* palmierite-type Ba3P2O8 (0001)/hexagonal MoS2 (0001) stack: r2SCAN+rVV10 with HSE06 band edges valence offset (film less substrate) 0.11 eV, conduction offset (film less substrate) 5.72 eV
* Zr2Cu/AlGaN2 (000-1): r2SCAN with HSE06 band edges (remark: this method failed its lab check) electron barrier 0.59 eV, hole barrier 3.59 eV
* BN [P63/mmc]: r²SCAN (remark: a coarse k-mesh leaves it low) electronic permittivity 3.9; vs observed: BN (zincblende, F-43m): electronic permittivity = 4.5
* AlN/AlGaN (Al content 50%) heterojunction, (10−10) orientation, at the in-plane lattice constant of AlN: HSE06+SOC (remark: this method failed a lab check: barrier for holes) hole barrier from the first layer into the second -0.458 eV
* NiSi/F-terminated diamond (001): r2SCAN with HSE06 band edges (remark: this method failed its lab check) electron barrier 1.54 eV, hole barrier 3.76 eV
* crystalline NbTa on amorphous ZrO2: r2SCAN with HSE06 band edges (remark: a learned potential made the glass; doubtful) hole barrier 4.08 eV
* interface between Pt (001) and Zr-terminated SrZrO3 (101): r2SCAN+rVV10 (remark: this method failed a lab check: a work of adhesion's change between two substrates) work of separation 1.73 J/m², work of adhesion (at most twice the metal's surface energy) 1.73 J/m², contact angle 108 degrees
* Rh2Si/diamond (001): r²SCAN interface energy 4.37 J/m²
* tetragonal AlInAs2 (112) [zincblende (110)] on a B3 BeTe (110) substrate: r2SCAN+rVV10 work of separation 1.38 J/m², shortest distance across 2.21 Å, interface dipole -0.01 eV
* Im-3m Ra(111) on R-3m Bi4Se3(0001): r2SCAN+rVV10 work of separation 1.70 J/m², shortest distance across 3.06 Å, contact potential -2.68 eV
* GaN with a Nd2Si2O7 overlayer: r2SCAN with hybrid band edges (remark: a learned potential made the glass; this method failed a lab check: barrier for electrons; 4f levels left out) electron barrier 2.571 eV
* tetragonal CdGeAs2 (110) on a tetragonal InGaAs2 (112) [zincblende (110)] substrate, coincidence cell 2: r2SCAN+rVV10 work of separation 1.38 J/m², shortest distance across 2.44 Å, interface dipole 0.04 eV
* rhombohedral Ni3Se2 (10-11) on an orthorhombic PdSe2 (001) substrate: r2SCAN+rVV10 (remark: this method failed a lab check: work of separation) work of separation 0.92 J/m²
* ZnS0.0625Se0.9375/GaAs0.75Sb0.25 on GaAs(110): HSE06+SOC (remark: this method failed a lab check: barrier for electrons) electron barrier from the first layer into the second -0.008 eV
* ZrO2 covered by crystalline Ir3Al, interfacial oxygen 4.5 nm⁻²: r²SCAN (remark: a learned potential made the glass; this method failed its lab check) effective work function 5.036 eV
* P-4m2 AlInP2(100) [zincblende (110)] on I-42d ZnSnP2(110): r2SCAN+rVV10 (remark: not checked against measurements) valence offset (film less substrate) -0.30 eV, conduction offset (film less substrate) 0.21 eV
* O as an interstitial at the interface of C49-TiSi2(021) on Si(110), 1.19×10¹⁴ per cm²: HSE06 (remark: another sort of site lies lower; an idealized interface; the same calculation in r2SCAN failed its lab check) electron barrier 0.52 eV, hole barrier 0.63 eV
* cubic ZrRh3 (110)/monoclinic Cu2SnS3 (010) interface: r2SCAN+rVV10 with HSE06 band edges (remark: this method failed a lab check: a barrier's change between two metals on one substrate) electron barrier -0.06 eV, hole barrier 0.66 eV
* interface between Cu (111) and brookite-type TiO2 (110): r2SCAN+rVV10 with HSE06 band edges electron barrier 0.44 eV
* trigonal PtSe2 (0001) on a cubic SiGe (110) substrate: r2SCAN+rVV10 shortest distance across 2.40 Å, interface dipole 0.15 eV
* monoclinic HfZrO4 (102) on a face-centered cubic Au (111) substrate: r2SCAN+rVV10 (remark: an idealized interface; this method failed its lab check) inverse interface capacitance with relaxed ions 1.6 m²/F, added equivalent oxide thickness with relaxed ions 0.6 Å
* Zr6FeAl2/GaN (000-1): r²SCAN interface energy -1.17 J/m²
* orthorhombic SrCaSn (100)/cubic BeS (110) stack: r2SCAN+rVV10 with HSE06 band edges valence offset (film less substrate) 3.02 eV, conduction offset (film less substrate) -0.44 eV
* GaN with a Lu0.8B0.2O1.5 overlayer: r2SCAN with hybrid band edges (remark: a learned potential made the glass; this method failed a lab check: barrier for electrons) electron barrier 1.99 eV
* HfO2 covered by Ag3Nb: r2SCAN with HSE06 band edges (remark: a learned potential made the glass; doubtful) hole barrier 3.925 eV
* ZrNi2Ga on c-BN(001): r²SCAN interface energy 3.57 J/m²
* hexagonal perovskite Ba5Ta4O15 (0001)/tetragonal MnF2 (101) stack: r2SCAN+rVV10 with HSE06 band edges valence offset (film less substrate) 0.88 eV, conduction offset (film less substrate) 0.41 eV
* Ir2Si on diamond(111): r2SCAN with HSE06 band edges (remark: this method failed its lab check) electron barrier 4.69 eV, hole barrier 0.61 eV
* Pm-3m HoHg(110) on Pnma GeS(001): r2SCAN+rVV10 (remark: this method failed a lab check: work of separation) work of separation 1.72 J/m²
* amorphous SiO2/largely crystalline HfO2 with an oxide layer of 75% Ta and 25% Ba: r²SCAN (remark: a learned potential made the glass) threshold shift -0.510 V, added thickness 3.260 Å, energy per cation from its crystalline oxide -0.461 eV
* tetragonal GeO2 (101) on a rhombohedral Bi2Te3 (0001) substrate: r2SCAN+rVV10 work of separation 0.28 J/m², shortest distance across 3.13 Å, interface dipole 0.39 eV
* monoclinic TiO (20-1)/cubic ZnTe (110) interface: r2SCAN+rVV10 with HSE06 band edges (remark: this method failed a lab check: a barrier's change between two metals on one substrate) electron barrier 0.58 eV, hole barrier 1.45 eV